Compound, Space group, System, Functional, Remark, Result
amorphous HfO₂ film on amorphous In₃GaZn₂O₈, -, In atom (bonded to 5 O at 2.06 to 2.16 Å; 2.6 Å from the defect's centre; 3.2 Å into the amorphous In3GaZn2O8 from the interface) at N on O's site with added H (charge +2; 1.6 Å into the amorphous In3GaZn2O8 from the interface) in a stack, PBEsol ΔSCF on HSE06 geometries, atoms' shifts narrowly missed their lab check; one small model of the interface; includes a wider rearrangement of the stack; a lower structure may be missing, core-level In 3d binding-energy shift (relative to the same atom without the defect) 0.47 eV; initial-state part of the In 3d shift (relative to the same atom without the defect) 0.47 eV; final-state (screening) part of the In 3d shift (relative to the same atom without the defect) 0.00 eV
wurtzite AlN containing 33.3 at.% gadolinium relative to total cations, -, "(0001) film at +2% biaxial strain, one quasi-random Al32Gd16N48 cell", r²SCAN+rVV10, -, density 5.402 g/cm³; effective polar phonon frequency (perpendicular to c) 504 cm-1; effective polar phonon frequency (along c) 417 cm-1
a-InGaZnO₄ at a low density of 4.75 g/cm³, -, "H atom (neighbours Zn at 1.77 Å (which has 3 O), In at 1.88 Å (4 O); nearest O at 2.80 and 2.83 Å) at an O vacancy holding one H (charge 0; as H on metal; the missing O was bonded to 1 In, 1 Ga and 1 Zn; nearest metals In at 1.7 Å, Zn at 2.2 Å, Zn at 3.2 Å, In at 3.4 Å and Ga at 3.4 Å)", LAK on r²SCAN geometries, not checked against measurements; a learned potential made the glass; this form is never the stable one in HSE06, isotropic ¹H hyperfine coupling 25.2 MHz; principal ¹H hyperfine value (smallest in size) 23.6 MHz; principal ¹H hyperfine value (middle in size) 24.2 MHz; principal ¹H hyperfine value (largest in size) 27.8 MHz
diamond cubic Si, "Fd3̄m, #227", "N interstitial (Nᵢ), charge +1", r²SCAN, such values missed their lab check; one k-point can split like atoms by about 0.3 eV; the frozen core may make Si's shifts 10 to 20% too large, initial-state Si 2p binding-energy shift from the perfect crystal (mean over 2 atoms 4.0 Å from the defect's centre) 0.38 eV
ZnO in the P63mc structure containing 8.8×10²⁰ hafnium impurities per cubic centimeter on 2.08% of the zinc lattice positions, -, "periodic array of neutral dopants, at the undoped r2SCAN lattice, no spin-orbit coupling", HSE06 on r²SCAN geometries, this method missed its lab check, calculated change in the band gap (undoped host with as many electrons in jellium) -0.192 eV; rise of the absorption edge (undoped host with as many electrons in jellium) 1.503 eV; optical effective mass (undoped host with as many electrons in jellium) 0.479 m_e; unscreened plasma energy (undoped host with as many electrons in jellium) 2.25 eV
gas-phase dissociation Fe(CO)4(SMe2) → Fe(CO)3(SMe2) + CO, -, -, ωB97M-V//ωB97X-D3(BJ), not checked against measurements; the double hybrid and the other functionals disagree; a ground state's spin is unsure, bond dissociation energy at 0 K 1.12 eV
4H-SiC(0001̄) with single-bilayer steps and hydrogen passivation everywhere but the reaction site, -, "reaction SiCl3CH3(g) → SiCl2CH3* + Cl* (dissociative adsorption) at two neighbouring atoms of a step's edge (bare Si and bare Si), 2.62 nm² cell", transition-state theory on HSE06-D3(BJ)//r²SCAN+rVV10, r2SCAN+rVV10 missed its lab check on barriers; a barrierless path may exist; a higher saddle may lie on the way; a spin crossing wasn't calculated; a structure isn't fully relaxed, "log10 of the rate constant of crossing the barrier in s⁻¹ (from the adsorbed state, 1100 °C) 11.4; log10 of the rate constant of crossing the barrier in s⁻¹ (from the adsorbed state, 1350 °C) 11.6; log10 of the rate constant of crossing the barrier in s⁻¹ (from the adsorbed state, 1600 °C) 11.7"
the aqueous equilibrium [Ni(H2O)6]²⁺ + C8H4O4²⁻ ⇌ [Ni(C8H4O4)(H2O)5] + H2O, -, "ligand, in any protonation state: phthalate", LC-ωPBE-D3(BJ)/SMD//B3LYP-D4 with no outer waters, the same calculation in ωB97M-V/SMD missed its lab check; the method's mean absolute error on like measurements is 8.8 log units, log10 of the binding constant at 25 °C 12.2
quartz (SiO₂), "P3₂21, #154", "complex of a F-for-O substitution and the Si vacancy (F_O–V_Si), charge -2, spin 1/2, about C1 symmetry, nucleus: F with 1 Si at 1.57 Å, part of the defect, 2.68 Å from the atom with the most spin", r²SCAN on HSE06 geometries, "HSE06, which gave the structure, may spread the hole too far; in a test radical the isotropic part was over 25% off the all-electron value", isotropic ¹⁹F hyperfine coupling a -14.5 MHz; axial ¹⁹F hyperfine coupling b (A∥ = a + 2b) 2.20 MHz
wurtzite AlN, "P6₃mc, #186", "N-on-Al antisite (N_Al), charge +1, spin 1/2, about Cs symmetry, nucleus: N with 1 N at 1.44 Å and 3 Al at 1.98 to 2.11 Å, 1.44 Å from the atom with the most spin", r²SCAN on HSE06 geometries, -, quadrupole coupling eQVzz/h of ¹⁴N 5.99 MHz; net spin on the atom (in its Voronoi cell) 0.060 electrons
D022 Al3Nb, I4/mmm, D022 structure, r²SCAN, not checked against measurements, squared Drude plasma energy (along a) 2.52 eV²; squared Drude plasma energy (along c) 2.96 eV²
zinc-blende BP, F-43m, "In on B's site, neutral, 1e20 defects/cm³", PBEsol (partly with r²SCAN force constants) + T-matrix and Boltzmann transport, "the same calculation in r2SCAN missed its lab check; from a small supercell, whose images affect the defect strongly", mean phonon-defect scattering rate from the mass change alone (1.5 THz) 0.53 ns⁻¹; mean phonon-defect scattering rate from the mass change alone (2 THz) 2.0 ns⁻¹; mean phonon-defect scattering rate from the mass change alone (3 THz) 22 ns⁻¹; mean phonon-defect scattering rate from the mass change alone (4 THz) 310 ns⁻¹; mean phonon-defect scattering rate from the mass change alone (6 THz) 100 ns⁻¹; mean phonon-defect scattering rate from the mass change alone (8 THz) 70 ns⁻¹
"Cl–Hg pair (neutral atoms, isolated)", -, "lowest electronic state found, head-on collision, by centre-of-mass energy", scalar-relativistic r²SCAN, not checked against measurements, distance of closest approach (at 1000 eV) 0.615 Å; distance of closest approach (at 3000 eV) 0.4308 Å
W(110) with 3.5 I per nm² on its terrace, -, "etch step *WI + *I → WI2(g) (the W is an adatom, and takes I from the terrace), 1.13 nm² cell", RPBE//r²SCAN+rVV10, not checked against measurements; the open-shell product is less sure, desorption energy of the gaseous product 5.56 eV; desorption energy of the gaseous product (from its lowest adsorbed form found) 5.73 eV
Heusler LiRhGa₂, -, r2SCAN structure, PBEsol + Boltzmann transport with a constant mean free path, the same calculation in r2SCAN missed its lab check, ordinary weak-field Hall coefficient at 295 K (negative if electron-like) 0.405 ×10⁻¹⁰ m³/C
brookite TiO₂ supercell of 16 formula units with 1 Ti replaced by Sr and 1 O removed, -, "lowest arrangement found, stress-free, space group P1", r²SCAN+rVV10, not checked against measurements; the brookite cell is partly reconstructed; the brookite cell's phonons weren't tested, mean bond length of Ti 1.930 Å; effective coordination number of Ti 5.4; mean bond length of Sr 2.458 Å; effective coordination number of Sr 5.5